[HSEsol] Mg2TaN3 (magnesium tantalum nitride) (Cmc21): energy of formation = -1.19 eV/atom
[r2SCAN meta-GGA] KNaNb2O6 (R3): density = 4.50 g/cm³, energy above competing phases = 14 meV/atom, cohesive energy = 5.93 eV/atom; vs lab value: Na0.5K0.5NbO3 (alloy, Amm2): density = 4.46 g/cm³ (ceramic, hot pressed, 98.9% dense)
[Boltzmann equation in r2SCAN+rVV10] ordered SnTe0.5Se0.5 (P21/m), temperature: 300: mean lattice thermal conductivity at 300 K by the Boltzmann equation in r2SCAN = 1.16 W/(m K), lattice thermal conductivity in its worst direction at 300 K by the Boltzmann equation in r2SCAN = 0.52 W/(m K), ratio of the best direction's lattice thermal conductivity to the worst's at 300 K by the Boltzmann equation in r2SCAN = 3.77, mean width of the phonons, as a share of their frequency, at 300 K by the Boltzmann equation in r2SCAN = 2.20 %, share of the lattice thermal conductivity that is tunnelling between modes at 300 K by the Boltzmann equation in r2SCAN = 7.70 %
[r2SCAN meta-GGA] ordered In0.8Ga0.2N (Cmc21): shear modulus = 65 GPa, Young's modulus = 170 GPa
[r2SCAN meta-GGA] Li2BeGeS4 (I-4), temperature: 300: lattice thermal conductivity along c at 300 K by the Boltzmann equation in r2SCAN = 17.02 W/(m K)
[linear response in r2SCAN] Y-Tc-Ru compound YTcRu (Ima2), spin-orbit: if heavy: electron-phonon coupling λ = 1.01
[Boltzmann equation in r2SCAN+rVV10] GeAsP (Pbam), temperature: 300 (remark: relaxed again to a volume 9% smaller than its try's): mean lattice thermal conductivity at 300 K by the Boltzmann equation in r2SCAN = 15.08 W/(m K), lattice thermal conductivity in its worst direction at 300 K by the Boltzmann equation in r2SCAN = 1.93 W/(m K), ratio of the best direction's lattice thermal conductivity to the worst's at 300 K by the Boltzmann equation in r2SCAN = 19.81, mean width of the phonons, as a share of their frequency, at 300 K by the Boltzmann equation in r2SCAN = 0.38 %, share of the lattice thermal conductivity that is tunnelling between modes at 300 K by the Boltzmann equation in r2SCAN = 0.38 %
[DFT (PBEsol)] Hf2Ti3RhSb3 (P63/mcm): energy of formation = -0.54 eV/atom